Computed values

When the (100) surface of VTaO4 (space group Cmmm) (6.6 Å film) is calculated with SevenNet-l3i5 (machine-learned potential), the surface formation energy is 1.09 J/m2.

When fcc Ir(111) surface (6.7 Å thick) is calculated with DFT-PBE, the surface formation energy is 2.28 J/m2.

We ran PET-MAD-S 1.6 (machine-learned potential) on a (010)-oriented surface of orthorhombic scandium indium aluminum nitride (Sc2In2AlN5) (space group Imm2, no. 44) (6.9 Å thick) and found that its surface formation energy is 1.08 J/m2.

When a (010)-oriented surface of orthorhombic strontium magnesium fluoride (SrMgF4) (space group Cmc21, no. 36) (22.1 Å thick) is calculated with DFT (LDA) (remark: doubtful: it includes the strain energy of another functional's geometry), the surface formation energy is 0.59 J/m2.

When the (11-20) surface of MgCu3 (space group R-3m) (4.1 Å film) is calculated with revPBE (remark: doubtful: it includes the strain energy of another functional's geometry), the surface formation energy is 1.17 J/m2.

We ran DFT-PBE on a (11-20)-oriented surface of trigonal PdNiAl3 intermetallic (space group P3m1, no. 156) (6.1 Å thick) (remark: doubtful: it includes the strain energy of another functional's geometry) and found that its surface formation energy is 1.59 J/m2.

When 1H-CaAlSi(11-20) surface (space group P-6m2, no. 187) (4.2 Å thick) is calculated with DFT-PBE, the surface formation energy is 1.01 J/m2.

We ran DFT-PBE on zinc-blende InSb(110) surface (space group F-43m, no. 216) (11.7 Å thick) and found that its surface formation energy is 0.36 J/m2.

When rhombohedral Lu2PBi(11-20) surface (space group R-3m, no. 166) (4.0 Å thick) is calculated with DFT-PBE (remark: doubtful: it includes the strain energy of another functional's geometry), the surface formation energy is 0.83 J/m2.

When orthorhombic GeSc2SeTe3(100) surface (space group Imm2, no. 44) (11.6 Å thick) is calculated with SevenNet-l3i5 (machine-learned potential), the surface formation energy is 0.13 J/m2.

When the (010) surface of TaMo4 (space group Fmmm) (6.8 Å film) is calculated with SevenNet-l3i5 (machine-learned potential), the surface formation energy is 2.28 J/m2.

We ran DFT-PBEsol on monoclinic AlNO4(100) surface (space group P21, no. 4) (7.8 Å thick) and found that its surface formation energy is -0.66 J/m2.